Within LAK on r2SCAN geometries, an O atom (bonded to 2 Ga and 1 Zn; to 1 In and 2 Ga without the defect; 2.06 Å from the defect) at an O vacancy (charge +2; the missing O was bonded to 1 Ga and 3 Zn; nearest metals Zn at 2.1 Å, Zn at 2.1 Å, Ga at 2.1 Å, Zn at 2.3 Å and Ga at 3.1 Å) in amorphous InGaZnO4 (remark: such values missed their lab check; a learned potential made the glass) is found to have a NQCC C_Q for ¹⁷O of 4.41 MHz.